- Mn2Ni3Ga(100) (C2/m, No. 12): RPBE ΔE_ads of undissociated CO at the RPBE level -1.20 eV
- Zr2Tc2C3 (C2/m), (31-1) surface: RPBE ΔE_ads of undissociated CO at the RPBE level -1.33 eV